DFT results

formula, case, functional, remark, "log10(r_net / s⁻¹) per site at 150 °C, competing reactions neglected", "log10(r_net / s⁻¹) per site at 250 °C, competing reactions neglected", "log10(r_net / s⁻¹) per site at 350 °C, competing reactions neglected"
fluorine-functionalized amorphous HfO2 at a coverage of 6.7 F/nm², "reaction F* + HfCl4 → Cl* + HfFCl3 at a full inhibitor layer of aniline (bound by aniline → aniline*; 3.3 per nm²), 1.19 nm² periodic slab, gas held at 10 Pa", transition-state theory on ωB97M-V//r²SCAN+rVV10, "not checked against measurements; from a constrained structure, not a true saddle; one patch of a glass that a learned potential made; the slab has a lower form; the top may be a constrained point on the way into the layer; with estimated vibrations", 0.4, 0.1, 0.0